formula & case & method & remark & result \\
\hline
interstitial O near the interface of amorphous Al2O3 on amorphous InGaZnO4 & 4.4 Å into the amorphous InGaZnO4 from interface 1, bonded to 2 O at charge +2, bonded to 2 Ga + 1 Zn at charge -2 & HSE06 & one site in one model; a metastable level; the glass itself may hold the carrier; the defect moves or rebonds away from this site; its depth differs with its charge; this method missed its lab check; includes rebonding & vertical level above valence band of amorphous InGaZnO4 (charge +1 to 0) 2.82 eV; relaxation energy after the vertical transition (charge +1 to 0) 2.05 eV; mass-weighted displacement ΔQ between the charge states (+1/0) 17.4 amu^½ Å \\
substitutional N on an O site near the amorphous SiO$_{2}$/amorphous InGaZnO$_{4}$ interface & a-InGaZnO$_{4}$ side, 0.8 Å from interface 1, local coordination 1 Ga + 1 In + 1 Si & HSE06 & one site in one model; a metastable level; the glass itself may hold the carrier; includes a wider rearrangement of the stack; not converged with the cell's size; this method missed its lab check; includes rebonding & vertical level above valence band of amorphous InGaZnO4 (charge +2 to +3) 0.44 eV; relaxation energy after the vertical transition (charge +2 to +3) 2.07 eV; mass-weighted displacement ΔQ between the charge states (+3/+2) 14.0 amu^½ Å \\